- BaSnV2O8 (P-3): r2SCAN (remark: without LO-TO splitting) highest zone-center phonon frequency 965 cm-1
- tolovkite (IrSbS): r2SCAN strongest Raman line 110 cm-1, strongest Raman line percent of area 36, strongest Raman line efficiency 3600 ×10⁻⁹ per cm per sr, total Raman efficiency 9800 ×10⁻⁹ per cm per sr, mean electronic permittivity 14.54
- Ir2CaP2 (P3_221, #154), evaluated at temperature T = 600 K: r2SCAN frequency below which heat is carried in 100 nm grains (50%) 57 cm-1, frequency below which heat is carried in 100 nm grains (90%) 114 cm-1
- BaSe2F10 (C2/c): r²SCAN+rVV10 and r²SCAN electron Frohlich coupling 7.60, hole Frohlich coupling 10.6, mean longitudinal polar phonon 46 meV